Simulation summary

Crystal  Case  Theory  Remark  Result
polar orthorhombic (Pca21) ZrO2 with Y on 6.25% of the cation sites and H on 3.12% of the anion sites  stress-free, one quasi-random Zr30Y2O62H2 cell, single domain, axis 1 the long one and 3 along the polarization as counted from fluorite  r2SCAN+rVV10  not checked against measurements  elastic constant C11 361 GPa; elastic constant C22 376 GPa; elastic constant C33 367 GPa; elastic constant C23 125 GPa; elastic constant C13 109 GPa; elastic constant C12 143 GPa
a-SiCN:H with 21 at.% H (modeled as Si46N32C26H28)  one CH4 molecule, at one cell's bottleneck, in a ring of 10 Si, 6 C and 4 N atoms, centred 1.82 Å from the nearest atom of the undisturbed glass, closest contact H to H 1.73 Å  PBE0-D3(BJ) on r2SCAN+rVV10 geometries  not checked against measurements; the glass is a bond-switching model; for the intact gas, which may also react with the glass  permeation energy barrier ΔE_perm (top of the easiest pathway through the glass, with the free gas as zero) 0.83 eV
interstitial hydrogen in amorphous indium tin zinc oxide (In:Sn:Zn = 3:1:2)  avg. over sites  DD-PBE0  a learned potential made the glass; leaves out levels buried in the valence band, so may be too shallow  Kohn-Sham eigenvalue of the occupied H state minus E_CBM (q = -1) -2.37 eV
gaseous TiCl3(dmp)  name: trichloro(3-dimethylaminopropyl)titanium  binary-encounter-Bethe (BEB) theory on Hartree-Fock orbitals with an ωB97M-V threshold  not checked against measurements  electron-impact TICS at 70 eV 26.6 Å²; electron-impact TICS at 100 eV 26.0 Å²; electron-impact TICS at 200 eV 20.7 Å²; electron-impact TICS at 500 eV 12.1 Å²; electron-impact TICS at 1000 eV 7.35 Å²